DFT results

Np1 O6 V2 (C2/m) / r2SCAN+U / V$_{zz}$(V): 3.15 ×10²¹ V/m² / EFG asymmetry (V): 0.14 / absolute value of eQV_zz/h at the vanadium nucleus: 3.96 MHz / highest nuclear quadrupole resonance frequency of vanadium: 0.848 MHz
Cs2Se2 (Pbam) / r2SCAN+rVV10 / V$_{zz}$(Cs): 5.43 ×10²¹ V/m² / EFG asymmetry (Cs): 0.09 / absolute value of eQV_zz/h at the cesium nucleus: 0.451 MHz / highest nuclear quadrupole resonance frequency of cesium: 0.097 MHz / V$_{zz}$(Se): 61.4 ×10²¹ V/m² / EFG asymmetry (Se): 0.05
La4CuAg (P4/mmm) / r²SCAN / V$_{zz}$(Cu): -1.52 ×10²¹ V/m² / EFG asymmetry (Cu): 0.00 / absolute value of eQV_zz/h at the copper nucleus: 8.10 MHz / highest nuclear quadrupole resonance frequency of copper: 4.05 MHz / V$_{zz}$(Ag): -3.08 ×10²¹ V/m² / EFG asymmetry (Ag): 0.00
Ba1 Sn1 Sr1 (Pnma) / r²SCAN / V$_{zz}$(Ba): 4.52 ×10²¹ V/m² / EFG asymmetry (Ba): 0.60 / absolute value of eQV_zz/h at the barium nucleus: 25.8 MHz / highest nuclear quadrupole resonance frequency of barium: 13.6 MHz / V$_{zz}$(Sr): 2.10 ×10²¹ V/m² / EFG asymmetry (Sr): 0.25
ZrNbIr6 (P4/mmm) / r²SCAN / V$_{zz}$(Zr): -0.11 ×10²¹ V/m² / EFG asymmetry (Zr): 0.00 / absolute value of eQV_zz/h at the zirconium nucleus: 0.472 MHz / highest nuclear quadrupole resonance frequency of zirconium: 0.142 MHz / V$_{zz}$(Nb): 0.23 ×10²¹ V/m² / EFG asymmetry (Nb): 0.00
CsH2PO2 (Pnma) / r²SCAN / V$_{zz}$(Cs): 3.75 ×10²¹ V/m² / EFG asymmetry (Cs): 0.64 / absolute value of eQV_zz/h at the cesium nucleus: 0.311 MHz / highest nuclear quadrupole resonance frequency of cesium: 0.064 MHz / V$_{zz}$(P): -2.24 ×10²¹ V/m² / EFG asymmetry (P): 0.32
C1 Cu1 Nb2 (P6$_{3}$/mmc) / r²SCAN / V$_{zz}$(Nb): 4.73 ×10²¹ V/m² / EFG asymmetry (Nb): 0.00 / absolute value of eQV_zz/h at the niobium nucleus: 36.6 MHz / highest nuclear quadrupole resonance frequency of niobium: 6.11 MHz / V$_{zz}$(Cu): -6.30 ×10²¹ V/m² / EFG asymmetry (Cu): 0.00
Cd3 Na1 O4 Rb1 (Cm) / r²SCAN / V$_{zz}$(Rb): -1.87 ×10²¹ V/m² / EFG asymmetry (Rb): 0.96 / absolute value of eQV_zz/h at the rubidium nucleus: 6.05 MHz / highest nuclear quadrupole resonance frequency of rubidium: 3.46 MHz / V$_{zz}$(Na): 1.75 ×10²¹ V/m² / EFG asymmetry (Na): 0.43
Ce1 Cs3 La2 S6 (C2/m) / r2SCAN+rVV10 / V$_{zz}$(La): 6.79 ×10²¹ V/m² / EFG asymmetry (La): 0.00 / absolute value of eQV_zz/h at the lanthanum nucleus: 33.8 MHz / highest nuclear quadrupole resonance frequency of lanthanum: 7.25 MHz
K2 S2 Se1 Th1 (C2/m) / r2SCAN+rVV10 / V$_{zz}$(Th): -7.30 ×10²¹ V/m² / EFG asymmetry (Th): 0.56 / absolute value of eQV_zz/h at the thorium nucleus: 549 MHz / highest nuclear quadrupole resonance frequency of thorium: 156 MHz / V$_{zz}$(Se): -1.70 ×10²¹ V/m² / EFG asymmetry (Se): 0.09
Ni17 Sr2 (R$\bar{3}$m) / r²SCAN / V$_{zz}$(Sr): 3.07 ×10²¹ V/m² / EFG asymmetry (Sr): 0.00 / absolute value of eQV_zz/h at the strontium nucleus: 22.7 MHz / highest nuclear quadrupole resonance frequency of strontium: 3.78 MHz
Sr3Rh4Sn4 (I-43m) / r²SCAN / V$_{zz}$(Sr): -13.0 ×10²¹ V/m² / EFG asymmetry (Sr): 0.00 / absolute value of eQV_zz/h at the strontium nucleus: 96.1 MHz / highest nuclear quadrupole resonance frequency of strontium: 16.0 MHz / V$_{zz}$(Rh): -1.83 ×10²¹ V/m² / EFG asymmetry (Rh): 0.00
Np2 Rb1 Rh1 S4 (Cmcm) / r²SCAN / V$_{zz}$(Rb): -2.67 ×10²¹ V/m² / EFG asymmetry (Rb): 0.51 / absolute value of eQV_zz/h at the rubidium nucleus: 8.60 MHz / highest nuclear quadrupole resonance frequency of rubidium: 4.48 MHz / V$_{zz}$(Rh): -8.79 ×10²¹ V/m² / EFG asymmetry (Rh): 0.75
Sr3Pa2MgP6 (C2/m) / r2SCAN+rVV10 / V$_{zz}$(Pa): 8.12 ×10²¹ V/m² / EFG asymmetry (Pa): 0.14 / V$_{zz}$(Mg): 0.174 ×10²¹ V/m² / EFG asymmetry (Mg): 0.18 / absolute value of eQV_zz/h at the magnesium nucleus: 0.839 MHz / highest nuclear quadrupole resonance frequency of magnesium: 0.250 MHz
Mg14 Mn1 Zr1 (Amm2) / r²SCAN / V$_{zz}$(Zr): 3.85 ×10²¹ V/m² / EFG asymmetry (Zr): 0.80 / absolute value of eQV_zz/h at the zirconium nucleus: 16.4 MHz / highest nuclear quadrupole resonance frequency of zirconium: 4.48 MHz / V$_{zz}$(Mn): -4.98 ×10²¹ V/m² / EFG asymmetry (Mn): 0.21
BiGaSeO6 (P-31c) / r²SCAN / V$_{zz}$(Bi): -12.0 ×10²¹ V/m² / EFG asymmetry (Bi): 0.00 / absolute value of eQV_zz/h at the bismuth nucleus: 123 MHz / highest nuclear quadrupole resonance frequency of bismuth: 20.5 MHz / V$_{zz}$(Ga): 2.98 ×10²¹ V/m² / EFG asymmetry (Ga): 0.00
B2 Cr1 F8 (C2/m) / r2SCAN+U+rVV10 / V$_{zz}$(Cr): 8.87 ×10²¹ V/m² / EFG asymmetry (Cr): 0.41 / absolute value of eQV_zz/h at the chromium nucleus: 32.2 MHz / highest nuclear quadrupole resonance frequency of chromium: 16.5 MHz / V$_{zz}$(B): -0.77 ×10²¹ V/m² / EFG asymmetry (B): 0.80
Ag5 La1 (P6/mmm) / r²SCAN / V$_{zz}$(La): 8.21 ×10²¹ V/m² / EFG asymmetry (La): 0.00 / absolute value of eQV_zz/h at the lanthanum nucleus: 40.9 MHz / highest nuclear quadrupole resonance frequency of lanthanum: 8.77 MHz
SrAgScSe3 (C2/m) / r²SCAN / V$_{zz}$(Sc): 0.90 ×10²¹ V/m² / EFG asymmetry (Sc): 0.41 / absolute value of eQV_zz/h at the scandium nucleus: 4.79 MHz / highest nuclear quadrupole resonance frequency of scandium: 1.01 MHz
B1 Cu1 La1 O5 Ra1 (P4bm) / r2SCAN+U / V$_{zz}$(Cu): -10.5 ×10²¹ V/m² / EFG asymmetry (Cu): 0.08 / absolute value of eQV_zz/h at the copper nucleus: 55.6 MHz / highest nuclear quadrupole resonance frequency of copper: 27.8 MHz / V$_{zz}$(B): 2.71 ×10²¹ V/m² / EFG asymmetry (B): 0.03
ordered Ga$_{0.875}$Al$_{0.125}$ (Fm$\bar{3}$m) / r²SCAN / V$_{zz}$(Al): 0.00 ×10²¹ V/m²
As2 Ce1 O6 Tl2 (C2/m) / r2SCAN+rVV10 / V$_{zz}$(Tl): -10.6 ×10²¹ V/m² / EFG asymmetry (Tl): 0.60 / V$_{zz}$(Ce): 15.4 ×10²¹ V/m² / EFG asymmetry (Ce): 0.14 / V$_{zz}$(As): -22.5 ×10²¹ V/m² / EFG asymmetry (As): 0.12
Ti6CuSn2 (P-62m) / r²SCAN / V$_{zz}$(Cu): 4.25 ×10²¹ V/m² / EFG asymmetry (Cu): 0.00 / absolute value of eQV_zz/h at the copper nucleus: 22.6 MHz / highest nuclear quadrupole resonance frequency of copper: 11.3 MHz / V$_{zz}$(Sn): 16.7 ×10²¹ V/m² / EFG asymmetry (Sn): 0.00
Sc2Pd2Al (C2/c) / r²SCAN / V$_{zz}$(Sc): 1.65 ×10²¹ V/m² / EFG asymmetry (Sc): 0.60 / absolute value of eQV_zz/h at the scandium nucleus: 8.78 MHz / highest nuclear quadrupole resonance frequency of scandium: 1.81 MHz / V$_{zz}$(Pd): 13.1 ×10²¹ V/m² / EFG asymmetry (Pd): 0.44